Simulation summary

Crystal & Space group & Case & Method & Remark & Result \\
\hline
AlMo$_{3}$ & Pm-3n, No. 223 & randomly distributed substitutional Mo on Al sites, 3.1 defects per 100 lattice sites, i.e. 12% of the Al sublattice & LDA on PBEsol geometries & - & Fermi-level DOS per atom 0.49 states/(eV atom) \\
monoclinic zirconium(IV) oxide & - & tellurium-on-oxygen substitution, O site, CN = 4 (Zr), d$_{avg}$ = 2.21 Å, M = 0 μB (q = +4), 1 μB (q = +3) & HISS & it has rearranged away from the named sites; one charge is never the lowest (negative U); an unsure charge correction; such values missed their lab check & vertical emission energy for radiative electron capture at charge state +4 1.04 eV; E$_{opt}$ (vertical), electron photoionization to the conduction band from charge +3 4.14 eV \\
one added water molecule (whole or as two hydroxyls) in amorphous In-Zn oxide (In:Zn = 1:2) & - & mean over sites beside voids & DD-PBE0 & a learned potential made the glass; not checked against measurements, and a related check on crystals missed & energy of two hydroxyls relative to the intact molecule -0.68 eV \\
diamond(111), with one H on each top C atom & - & recoil ejection of CH from the surface, surface-normal impulse toward the vacuum on all of CH, linked to the slab by 3 C–C bonds, its C located 1.10 Å below the uppermost atom, 0.88 nm² cell at 0 K & RPBE on r2SCAN geometries & the same calculation in r2SCAN missed its lab check on differences between elements' cohesive energies & neutral CH removal energy at frozen geometry 11.07 eV \\
SiH2Me2 adsorbed on α-cristobalite SiO2(101) with 4.9 single silanols per nm² & - & intact molecule, surface coverage 0.61 nm^-2 & r2SCAN+rVV10 & - & net Bader charge of the adsorbate 0.03 e; VL shift upon adsorption -0.05 eV \\
the gas-phase dissociative electron attachment e⁻ + Zr(MeCp)2(OMe) → Zr(MeCp)(OMe)⁻ + MeCp & - & - & r2SCAN-D4//ωB97X-D3(BJ) & not checked against measurements; a ground state's spin is unsure & 0 K thermochemical threshold energy 3.81 eV \\
an O vacancy in amorphous In-Ga-Zn oxide (In:Ga:Zn = 10:1:1) & - & - & hybrid DFT (HSE06) & a learned potential made the glass; not checked against measurements & sample-to-sample standard deviation of the long-range migration barrier out of the deepest site, charge state +2 0.10 eV \\
AlCu & C2/m, No. 12 & aluminum vacancy defect, site with mult. 2, site symm. 2/m, unit cell with beta = 125° & r2SCAN + dilute-defect thermodynamics & this method missed its lab check on diffusion in compounds & apparent defect formation energy at 300 °C, stoichiometric composition 1.00 eV; effective formation energy at 300 °C with 0.2 at.% excess Al 1.26 eV; effective formation energy at 300 °C with 0.2 at.% excess Cu 0.78 eV \\
diffusion of the interstitial Cu in bulk rock-salt TiN & - & - & DFT (r2SCAN) & not checked against measurements & barrier to migration 1.21 eV \\
N$_{2}$_ad → 2 N_ad on Mo(321) & - & - & harmonic transition-state theory on r2SCAN+rVV10//rev-vdW-DF2 & the same calculation in rev-vdW-DF2 missed its lab check on barriers & log10 k$_{fwd}$ (s⁻¹) at 200 °C 10.9; log10 k$_{fwd}$ (s⁻¹) at 300 °C 11.3; log10 k$_{fwd}$ (s⁻¹) at 400 °C 11.6; log10 of the reverse rate constant in s⁻¹ at 300 °C, per site at unit coverages -3.8; log10 γ at 300 °C, γ = reaction probability per gas-surface collision 0.0 \\
layer-ordered wurtzite GaN with Sc on 16.7% of cation sites, filling one basal plane after the next adjacent one & - & zero stress, Ga$_{40}$Sc$_{8}$N$_{48}$ supercell, lowest-energy unconstrained polarization switching path found for 48 formula units & r2SCAN+rVV10 & - & volume per cation at the transition state 24.13 Å^3; axial ratio c/a of the saddle-point configuration 1.643; calculated band-gap energy (at the transition state) 2.41 eV \\
amorphous Ga-Zn oxide (Ga:Zn = 1:2) & - & Ga atom (bonded to 4 O; to 5 O without the defect; 3.77 Å from the defect) at interstitial H (charge -1; as H on metal; nearest metals Zn at 1.6 Å, Zn at 1.6 Å, Zn at 2.6 Å, Zn at 2.8 Å and Zn at 3.5 Å) & HSE06 on r2SCAN geometries & such values missed their lab check; a learned potential made the glass; usually not the lowest form at this charge; includes a lasting rearrangement of the glass & gallium-71 quadrupolar coupling C_Q -15.7 MHz \\